According to r²SCAN+rVV10, the reaction Ta-N + H2S → Ta-SH + H-N of one molecule with one Ta-N bond in Ta₃N₅ glass (site: 2.09 Å Ta–N bond (typical), attacked Ta CN 5 (N), leaving N with 4 Ta neighbours at 97°, 99° and 148° to the bond, end point of the reaction) (remark: a learned potential made the glass; other bonds change too; the attacked bond doesn't fully break) has a Ta(attacked)–N(leaving) distance of 2.20 angstrom, a Ta–S distance (attacked atom to the molecule's S) of 2.65 angstrom, a distance between the S of the molecule and the transferred H of 2.87 angstrom and a distance between the leaving N and the transferred H of 1.04 angstrom.